First-principles data

ZnTe in F-43m, Sb on Zn's site by DD-RSH-CAM -> shortest Sb–Zn separation, defect charge -1 2.64 Å, displacement of Sb from the lattice site in charge state -1 1.06 Å, shortest Sb–Zn separation, defect charge -2 2.63 Å, displacement of Sb from the lattice site in charge state -2 1.52 Å, shortest Sb–Zn separation, defect charge -3 2.59 Å, displacement of Sb from the lattice site in charge state -3 1.73 Å
Ti_6 on bare Si(100)-p(2×2) with tilted (buckled) dimers, minimum-energy configuration found, non-reacted with the surface by PBEsol (remark: the same calculation in r2SCAN+rVV10 missed its lab check; an atom lies within the surface; a larger cell may hold a lower, longer shape; rests on an intact structure that is metastable against reacting with the surface; a cluster fell apart in this method; the flat form isn't level) -> energy released per atom when isolated adatoms aggregate into the cluster (positive if exothermic) -0.10 eV, E_(N−1) + E$_1$ − E$_N$ (adsorbed clusters and isolated adatom) 0.06 eV, formation energy per atom with respect to bulk metal -0.06 eV, energy released per atom on forming the adsorbed cluster from free gas-phase atoms (positive if exothermic) 5.88 eV, dissociation energy into adsorbed 3-atom and 3-atom clusters 0.83 eV
a-In–Ga–Zn–O with cation ratio In:Ga:Zn = 1:4:1, Ga atom (neighbours O at 1.88, 1.95, 1.96 and 2.17 Å; H at 1.58 Å; nearest metal Ga at 3.06 Å; 1.58 Å from the defect) at an O vacancy holding one H (charge +1; as H on metal; the missing O was bonded to 1 In and 2 Ga; nearest metals Ga at 1.9 Å, In at 2.5 Å, Ga at 2.9 Å, Ga at 2.9 Å and Ga at 3.3 Å) by LAK on r2SCAN geometries (remark: such values missed their lab check; a learned potential made the glass) -> nuclear quadrupole coupling constant C_Q of ⁷¹Ga -20.3 MHz, asymmetry parameter of the nuclear quadrupole interaction 0.89
LiCu$_2$P$_2$ in I4/mmm, No. 139, r2SCAN lattice parameters and atomic positions by LAK -> average carrier speed at the Fermi level 8.24 ×10⁵ m/s
neutral Nb atom interacting with a neutral Au atom in vacuum, energy: CM frame, scattering: classical, potential: repulsive part, state: lowest found by scalar-relativistic LDA (remark: not checked against measurements) -> transport cross section at 100 eV 5.09 Å², transport cross section at 300 eV 3.39 Å², transport cross section at 1000 eV 2.00 Å², transport cross section at 3000 eV 1.12 Å²
surface reaction Al(CH$_3$)$_3$Cl_ads → Al(CH$_3$)$_2$Cl_ads + CH$_3$_ads on Al$_3$Ta(110), Al termination by rev-vdW-DF2 (remark: this method missed its lab check; an earlier saddle may be higher) -> forward activation barrier from the adsorbed reactant 0.36 eV
oxygen vacancy in amorphous Ga–Zn–O (Ga:Zn = 1:5), mean over samples, Fermi level at the conduction band minimum, against ½O$_2$ by HSE06 (remark: a learned potential made the glass; not checked against measurements) -> formation plus migration energy for long-range diffusion, from the lowest-energy site, charge state +2 4.34 eV
methylated silica glass (SiCOH) with three Si atoms for every two methyl groups (simulation cell Si$_{27}$C$_{18}$O$_{45}$H$_{54}$), reaction Si-CH3 + H2S → Si-SH + CH4 of one molecule with one Si-CH3 bond, cleavage product of one typical scissile bond (1.84 Å), from attack at Si bearing 3 O and 1 C, leaving-group C attached to 3 H and 1 Si at 111°, 111° and 111° to the original bond by r2SCAN+rVV10 (remark: the glass is a bond-switching model) -> distance of the molecule's sulfur atom from the attacked silicon atom 2.12 Å
GaN (gallium nitride), gallium on the nitrogen site, charge -1, spin 1/2, about Cs symmetry, nucleus: N with 4 Ga at 1.91 to 1.98 Å, 3.27 Å from the atom with the most spin by HSE06 -> smallest-magnitude principal value of the ¹⁴N hyperfine tensor 7.71 MHz, intermediate-magnitude principal value of the ¹⁴N hyperfine tensor 7.76 MHz, largest-magnitude principal component of the nitrogen-14 hyperfine interaction 12.1 MHz, part of the ¹⁴N hyperfine constant a$_{iso}$ due to core-electron spin polarization -1.27 MHz
gaseous TaCl2Br2, name: dibromodichlorotantalum by r2SCAN-D4//ωB97X-D3(BJ) (remark: not checked against measurements) -> vertical ionisation energy (VIE) 7.23 eV, adiabatic IP 6.88 eV, electron affinity (vertical) 1.62 eV, adiabatic EA 1.85 eV, anion vertical detachment energy 2.24 eV
fluorine-doped silicate glass (SiOF) with 7 at% F (Si$_{36}$F$_8$O$_{68}$ supercell), reaction Si-O + H2O → Si-OH + H-O of one molecule with one Si-O bond, initial state with the molecule next to one representative site: d(Si–O) = 1.63 Å, ∠Si–O–Si = 130°, attacked Si neighbors 4 O, leaving O neighbors 2 Si by r2SCAN+rVV10 (remark: the glass is a bond-switching model) -> Si(attacked)–O(leaving) distance 1.64 Å, distance of the molecule's oxygen atom from the attacked silicon atom 3.51 Å, internuclear distance r from the transferred H to the O of the attacking molecule 0.97 Å, distance of the transferred hydrogen atom from the leaving oxygen atom 1.88 Å
the aqueous oxidation of the In-Sb bond of In(OH)2(H2O)-SbH2 (a cluster model of InSb) by H2O2, 3 further explicit waters, etchant at 1 mol/L, multistep oxidation by LC-ωPBE-D3(BJ)/SMD//B3LYP-D4 (remark: this method missed its lab check; includes the metal's uptake of water; the metal may hold too few waters) -> Gibbs free energy of association of the separated reactants into the reactant complex at 25 °C -4.0 kJ/mol, Gibbs free energy of the first transition state (In-O bond formation and 2 H transfers) relative to the separated reactants at 25 °C 21.6 kJ/mol, G(intermediate) − G(separated reactants) at 25 °C (bond intact, new non-aqua ligand on the metal) -1.7 kJ/mol, Gibbs energy at 25 °C of the 2nd TS (forming bond Sb–O, breaking bonds In–Sb and O–O, one hydrogen transfer) minus that of the separated reactants 139.9 kJ/mol, Gibbs free energy of the product complex relative to the separated reactants at 25 °C -295.9 kJ/mol
NH$_2$-terminated α-cristobalite SiO$_2$(101) (4.9 NH$_2$/nm²), reaction N-H* + SiMe3(NMe2) → N-SiMe3* + HNMe2 (SiMe3(NMe2) = (dimethylamino)trimethylsilane), in-plane cell area 1.63 nm², pressure of the gas 10 Pa by transition-state theory on rev-vdW-DF2//r2SCAN+rVV10 (remark: this method missed its lab check on sticking probabilities; the slab has a lower form; the surface is metastable, as it has a lower form) -> common logarithm of the net per-site reaction rate in s⁻¹ at 150 °C, competition from other reactions ignored -11.3, common logarithm of the net per-site reaction rate in s⁻¹ at 250 °C, competition from other reactions ignored -9.7, common logarithm of the net per-site reaction rate in s⁻¹ at 350 °C, competition from other reactions ignored -8.5, common logarithm of the net per-site reaction rate in s⁻¹ at 450 °C, competition from other reactions ignored -7.7
monoclinic zirconia in P2$_1$/c, No. 14, carbon substitutional on oxygen, charge +2, spin 1, on the O site with 3 Zr at a mean 2.09 Å, about C1 symmetry, nucleus: O with 1 C at 1.32 Å and 2 Zr at 2.19 to 2.23 Å, 1.32 Å from the atom with the most spin by r2SCAN on HSE06 geometries (remark: this charge is never the stable one; the ground state is unsure; in a test radical the isotropic part was over 25% off the all-electron value) -> ¹⁷O hyperfine coupling (A$_{xx}$ + A$_{yy}$ + A$_{zz}$)/3 -23.3 MHz, oxygen-17 anisotropic hyperfine constant b, defined by A∥ = a + 2b 10.2 MHz
clean (110) surface of molybdenum, reaction Mo(MeCp)(CO)2(NO) → O* + C8H7MoNO2* (Mo(MeCp)(CO)2(NO) = dicarbonyl(methylcyclopentadienyl)(nitrosyl)molybdenum) at a full inhibitor layer of acetic acid (bound by AcOH → C2H3O* + O* + ½ H2; 3.9 per nm²), slab cell with a surface area of 1.54 nm² by rev-vdW-DF2//r2SCAN+rVV10 (remark: not checked against measurements; from a constrained structure, not a true saddle) -> saddle-point energy relative to the isolated reactants -1.33 eV, transition-state destabilization by the inhibitor (positive if raised), inhibited minus uninhibited surface at their respective best sites 4.82 eV
V_O with added H near the a-SiO$_2$/a-InGaZnO$_4$ interface (model 2), z = 1.2 Å into amorphous InGaZnO$_4$, with z = 0 at interface 1 by HISS (remark: one site in one model; the defect moves or rebonds away from this site; a nearby site is lower; a lower structure may be missing; the passivant doesn't stay bonded at the defect; an unsure charge correction; its depth differs with its charge; not checked against measurements) -> ΔE of the passivation reaction with H$_2$ molecules as reference, E$_F$ = midgap of a-InGaZnO$_4$ (ΔE < 0 exothermic) -2.67 eV
CsCl-type RuAl bicrystal misoriented by 35.4° with Al-for-Ru substitution at its asymmetric Σ27 (1 $\bar{4}$ 1)/($\bar{1}$1 $\bar{4}$ 5) boundary, antisite coverage 7.06 atoms/nm², most stable arrangement identified by r2SCAN + Landauer transport (remark: this method missed its lab check on pure metals' clean boundaries; a lower structure may exist; may depend on the cell's size; may not be converged) -> resistance-area product 2.86 fΩ m², electron reflection coefficient R (mean), (1 $\bar{4}$ 1) side incidence 78.8 %, electron reflection coefficient R (mean), ($\bar{1}$1 $\bar{4}$ 5) side incidence 79.6 %, conductance per area from the Landauer formula 0.2773 ×10¹⁵ S/m²
amorphous HfO2 between TaN(001) electrodes with 4.8 more O per nm², N atom (bonded to 5 Ta at 2.18 to 2.25 Å and 1 Hf at 2.49 Å; in the electrode's outer plane) in a stack by LAK ΔSCF on r2SCAN geometries (remark: atoms' shifts narrowly missed their lab check; one small model of the interface; the stack has a lower, rebuilt form) -> BE(N 1s) from the Fermi level after calibration against a single measured line 397.57 eV, N 1s binding energy shift relative to the average peak position in the electrode interior -0.40 eV
single Ti adatom on a (1×1) Ti monolayer on Ta(110) by transition-state theory on PBEsol (remark: not checked against measurements; functionals disagree on its spin; the added element's arrangement is assumed; only a scale, as the barrier is under 3 kT) -> jump rate per path along the easiest diffusion direction at 250 °C 1.6e+11 s⁻¹, jump rate per path along the easiest diffusion direction at 400 °C 2.9e+11 s⁻¹
loss of one H atom from adsorbed C$_2$H$_5$ to the Al/Ir-terminated IrAl(110) surface, leaving CH$_3$CH* and H* by r2SCAN+rVV10//rev-vdW-DF2 (remark: the same calculation in rev-vdW-DF2 missed its lab check) -> forward activation barrier from the adsorbed reactant 0.40 eV
gas-phase reaction TiF4 → TiF3 + F by r2SCAN-D4//PBE0-D3(BJ) -> BDE_298 584.0 kJ/mol
gaseous ClNO⁻, doublet, in loosely held pieces, anion of: nitrosyl chloride by ωB97X-D3(BJ) -> harmonic frequency 1 of 3 (lowest to highest) 96 cm^-1, harmonic frequency 2 of 3 (lowest to highest) 185 cm^-1, harmonic frequency 3 of 3 (lowest to highest) 1954 cm^-1
F-covered Al(111) at a coverage of 29.0 F atoms/nm², starting from the clean surface, A = 0.83 nm² per surface cell by r2SCAN+rVV10 (remark: a rebuilt layer, which a real surface needn't reach; from a provisional projection) -> average ICOHP of the intact Al–Al back bonds before surface modification, for a lifted surface Al that binds 6 added F -2.21 eV, mean ICOHP of unbroken backbonds to Al after surface modification (lifted surface Al bound to 6 of the added F atoms) -0.69 eV
gaseous InMe2(OtBu), name: (tert-butoxo)dimethylindium by ωB97M-V//ωB97X-D3(BJ) -> energy of the relaxed cation relative to the cation at the neutral geometry -0.82 eV